{"compound": "bare cubic TaN(100), distorted versus amorphous SiO2 with 4.1 OH per nm²", "system": "initial uptake of methoxo(methyl)bis(methylcyclopentadienyl)hafnium with no inhibitor, precursor at 10 Pa", "method": "transition-state theory on rev-vdW-DF2//r2SCAN+rVV10 (no better than guessing on published processes)", "remark": "this method missed its lab check on sticking probabilities; first steps on ideal surfaces, not a film's selectivity; one patch of a glass that a learned potential made; the limits are for a further step that takes 1 s or no time; the reference surface relaxed to a lower form; the slab has a lower form; this approach missed its lab check on selectivity; uptake on TaN(100) may be too high", "lower-bound log₁₀ uptake-rate ratio, TaN(100)/SiO2, at 250 °C": -1.0, "lower-bound log₁₀ uptake-rate ratio, TaN(100)/SiO2, at 350 °C": -3.1, "upper end of the estimated range of log10 of the TaN(100)-to-SiO2 uptake rate ratio at 250 °C": 0.9, "upper end of the estimated range of log10 of the TaN(100)-to-SiO2 uptake rate ratio at 350 °C": 1.9}